DFT results

Within the study of doping limits (r2SCAN, against HSE06's band edges), ThZr2N4 [#63] is found to have a depth of the n-type pinning level below the bottom of the conduction band of -1.51 eV. GeAs2Se4 [#166] was studied in the study of doping limits (r2SCAN+rVV10, against HSE06's band edges), where its depth of the n-type pinning level below the bottom of the conduction band equals 0.95 eV and its p-type Fermi-level pinning energy above the valence-band maximum equals 0.36 eV. Within the study of doping limits (r2SCAN+rVV10, against HSE06's band edges), SrGaSbO [#62] is found to have a depth of the n-type pinning level below the bottom of the conduction band of 0.03 eV and a p-type Fermi-level pinning energy above the valence-band maximum of -0.49 eV. Tl2Ti2O5 [#12] was studied in the study of doping limits (r2SCAN, against HSE06's band edges), where its depth of the n-type pinning level below the bottom of the conduction band equals 0.66 eV. NbW2S5Cl [#160] was studied in the study of doping limits (r2SCAN+rVV10, against HSE06's band edges), where its depth of the n-type pinning level below the bottom of the conduction band equals 0.87 eV. Within the study of doping limits (r2SCAN, against HSE06's band edges), Sr2AgSF3 [P4/nmm] is found to have a depth of the n-type pinning level below the bottom of the conduction band of 1.66 eV. Within the study of doping limits (r2SCAN, against HSE06's band edges), gamma-lithium tetrathiophosphate is found to have a depth of the n-type pinning level below the bottom of the conduction band of 1.26 eV and a p-type Fermi-level pinning energy above the valence-band maximum of 0.57 eV. AlGeTe [#186] was studied in the study of doping limits (r2SCAN+rVV10, against HSE06's band edges), where its depth of the n-type pinning level below the bottom of the conduction band equals -0.05 eV and its p-type Fermi-level pinning energy above the valence-band maximum equals -0.73 eV. Within the study of doping limits (r2SCAN+rVV10, against HSE06's band edges), AgAl5S8 [#51] is found to have a depth of the n-type pinning level below the bottom of the conduction band of 0.77 eV, a p-type Fermi-level pinning energy above the valence-band maximum of 0.38 eV and a doping limit (lesser of n-type and p-type) of 0.38 eV. Within the study of doping limits (r2SCAN+rVV10, against HSE06's band edges), AgMgF3 [#62] is found to have a depth of the n-type pinning level below the bottom of the conduction band of 1.69 eV. CaAlSnN3 [R3m] was studied in the study of doping limits (r2SCAN, against HSE06's band edges), where its depth of the n-type pinning level below the bottom of the conduction band equals 0.72 eV, its p-type Fermi-level pinning energy above the valence-band maximum equals 1.39 eV and its doping limit (lesser of n-type and p-type) equals 0.72 eV. MgIn2(P2S6)2 [#3] was studied in the study of doping limits (r2SCAN+rVV10, against HSE06's band edges), where its depth of the n-type pinning level below the bottom of the conduction band equals 0.61 eV. Within the study of doping limits (r2SCAN, against HSE06's band edges), Ti4SnO10 [#2] is found to have a depth of the n-type pinning level below the bottom of the conduction band of 0.17 eV and a p-type Fermi-level pinning energy above the valence-band maximum of 1.54 eV. SmZnAsO [#129] was studied in the study of doping limits (r2SCAN, against HSE06's band edges), where its depth of the n-type pinning level below the bottom of the conduction band equals 0.76 eV and its p-type Fermi-level pinning energy above the valence-band maximum equals -0.79 eV. HfZr2N4 [Cmcm] was studied in the study of doping limits (r2SCAN, against HSE06's band edges), where its depth of the n-type pinning level below the bottom of the conduction band equals -1.32 eV, its p-type Fermi-level pinning energy above the valence-band maximum equals 0.50 eV and its doping limit (lesser of n-type and p-type) equals -1.32 eV. Zn3BeTe4 [#215] was studied in the study of doping limits (r2SCAN+rVV10, against HSE06's band edges), where its depth of the n-type pinning level below the bottom of the conduction band equals 1.06 eV, its p-type Fermi-level pinning energy above the valence-band maximum equals -0.69 eV and its doping limit (lesser of n-type and p-type) equals -0.69 eV. ordered AgGaSe0.5S1.5 [#5] was studied in the study of doping limits (r2SCAN, against HSE06's band edges), where its depth of the n-type pinning level below the bottom of the conduction band equals 0.53 eV and its p-type Fermi-level pinning energy above the valence-band maximum equals -0.02 eV. Within the study of doping limits (r2SCAN, against HSE06's band edges), Cu2MgAl3PS5 [#115] is found to have a depth of the n-type pinning level below the bottom of the conduction band of 1.21 eV, a p-type Fermi-level pinning energy above the valence-band maximum of 0.99 eV and a doping limit (lesser of n-type and p-type) of 0.99 eV. InGaAs2 [I-42d] was studied in the study of doping limits (r2SCAN+rVV10, against HSE06's band edges), where its depth of the n-type pinning level below the bottom of the conduction band equals -0.75 eV and its p-type Fermi-level pinning energy above the valence-band maximum equals -0.71 eV. Within the study of doping limits (r2SCAN+rVV10, against HSE06's band edges), Ba4GeP4 [P-43n] is found to have a depth of the n-type pinning level below the bottom of the conduction band of 0.14 eV, a p-type Fermi-level pinning energy above the valence-band maximum of 0.20 eV and a larger of the n-type and p-type doping limits of 0.20 eV. ordered LiTa0.75Nb0.25O3 [#146] was studied in the study of doping limits (r2SCAN, against HSE06's band edges), where its depth of the n-type pinning level below the bottom of the conduction band equals 0.63 eV and its p-type Fermi-level pinning energy above the valence-band maximum equals 2.15 eV. Within the study of doping limits (r2SCAN+rVV10, against HSE06's band edges), Na2In2SiSe6 [#9] is found to have a depth of the n-type pinning level below the bottom of the conduction band of 0.47 eV. Within the study of doping limits (r2SCAN, against HSE06's band edges), monoclinic Cu2SiS3 [Cc] is found to have a depth of the n-type pinning level below the bottom of the conduction band of 1.24 eV and a p-type Fermi-level pinning energy above the valence-band maximum of -0.43 eV. ZnBeSe2 [Pmn21] was studied in the study of doping limits (r2SCAN, against HSE06's band edges), where its depth of the n-type pinning level below the bottom of the conduction band equals 1.01 eV. Within the study of doping limits (r2SCAN+rVV10, against HSE06's band edges), ordered GeTe0.25Se0.75 [#156] is found to have a depth of the n-type pinning level below the bottom of the conduction band of 0.31 eV. TiSn4O10 [#2] was studied in the study of doping limits (r2SCAN, against HSE06's band edges), where its depth of the n-type pinning level below the bottom of the conduction band equals -0.74 eV. Na3CaCuMo3O12 [#206] was studied in the study of doping limits (r2SCAN, against HSE06's band edges), where its depth of the n-type pinning level below the bottom of the conduction band equals 2.60 eV. Within the study of doping limits (r2SCAN+rVV10, against HSE06's band edges), ordered Ba0.5Ca0.5Te [#227] is found to have a depth of the n-type pinning level below the bottom of the conduction band of -1.37 eV and a p-type Fermi-level pinning energy above the valence-band maximum of -0.46 eV. Ca7Zn8Os(CO3)16 [#148] was studied in the study of doping limits (r2SCAN, against HSE06's band edges), where its depth of the n-type pinning level below the bottom of the conduction band equals 3.98 eV. Within the study of doping limits (r2SCAN+rVV10, against HSE06's band edges), SnSe [Cmcm] is found to have a depth of the n-type pinning level below the bottom of the conduction band of 0.12 eV. Within the study of doping limits (r2SCAN+rVV10, against HSE06's band edges), Na4TiTeSe3 [P21] is found to have a depth of the n-type pinning level below the bottom of the conduction band of 0.71 eV. Bi2O5 [#15] was studied in the study of doping limits (r2SCAN, against HSE06's band edges), where its depth of the n-type pinning level below the bottom of the conduction band equals -1.70 eV.